{"formula": "LiNbO3-type ZnTiO3", "sg": "R3c", "measured": "ZnTiO3 (R-3): band gap 3.1 eV", "xc": "PBEsol", "theoretical largest energy gap near the Fermi level [eV]": 2.890, "theoretical energy gap between occupied and unoccupied states [eV]": 2.890}
{"formula": "Cl6 Cs1 V1", "sg": "C2/m", "xc": "HSE06", "lattice parameter along the a axis [Å]": 10.88, "length of lattice vector b [Å]": 7.336, "lattice parameter c [Å]": 8.161, "calculated density [g/cm³]": 2.470, "average nearest-neighbor distance ⟨dNN⟩ [Å]": 2.426, "V–neighbour distance averaged over the 6 closest atoms [Å]": 2.247}
{"formula": "Cu1 Ni1 Zn1 Zr1", "sg": "F4̄3m", "case": "Pt_{Ni} center, 1 in 8", "xc": "r2SCAN+rVV10", "substitution energy E_sub [eV]": -1.07}
{"formula": "As1 Co1 O6 Sr1 (112̄0) surface", "sg": "P312", "case": "9.7 Å film", "xc": "HSE06", "theoretical band-gap energy [eV]": 2.08}
{"formula": "Hf2 Rh1", "sg": "Fd3̄m", "xc": "PBEsol+DMFT", "maximum dynamically screened moment of a d shell in the paramagnetic state [Bohr magnetons]": 0.006, "largest instantaneous d-electron local moment [Bohr magnetons]": 1.241}
{"formula": "S10 Ti2 Zr3", "sg": "P1̄", "case": "Br_{S} center (site 2 of 5), 1 in 20", "xc": "rVV10", "remark": "doubtful", "total spin moment per cell [Bohr magnetons]": 0.422, "largest on-site spin moment [Bohr magnetons]": 0.095}
{"formula": "chalcopyrite CdGeAs₂", "sg": "I4̄2d", "case": "Ga_{Cd} center, 1 in 8", "xc": "r2SCAN+SOC", "remark": "doubtful: it includes the strain energy of another functional's geometry", "substitution energy E_sub [eV]": 0.39}
{"formula": "Y2ZnAl", "sg": "P4/mmm", "case": "neutral H interstitial, 32-atom cell", "xc": "r2SCAN", "maximum atomic displacement in the host lattice [Å]": 0.193}